DFT results

Compound	Symmetry	Functional	Remark	Energy of mixing from SnGeO4 and SnSiO4 in the Pmmm structure [meV/atom]
Sn2SiGeO8	Pmmm	SevenNet-0 (machine-learned potential)	doubtful: the cell and its end members may not have kept one structure	-5.631